First-principles data

Formula, Symmetry, System, Functional, Remark, N2 dissociation barrier starting from the gas-phase molecule at the r2SCAN level [eV]
Nd2NiIn, Cmcm, (010) surface, r2SCAN, "on (010), with the saddle 0.65 eV below the gas", 0.00